First-principles data

When a surface Hf atom (bonded to 3 O and 4 F, and to O of the adsorbate; 2.2 Å below the adsorbate-free surface's top heavy atom) beside intact adsorbed W(CO)6 on fluorinated (-111) face of monoclinic-phase HfO2 carrying 18.3 fluorine atoms per square nanometer (coverage 0.76 per nm²) is calculated with r2SCAN on r2SCAN+rVV10 geometries (remark: the surface is metastable, as it has a lower form; a bond of the surface opens), the net Bader charge of the hafnium atom in the ground state is 2.72 e.